## SnLa2S5 (Pbam, no. 55)
r2SCAN+rVV10 results
ΔEf: -1.82 eV per atom

## AuNa2 (Fm-3m, no. 225)
r²SCAN results
density: 4.86 g/cc
E_hull (compound itself excluded from the hull): 99 meV atom⁻¹
cohesive energy: 2.04 eV per atom
electronic density of states at the Fermi level N(EF): 0.74 per eV per atom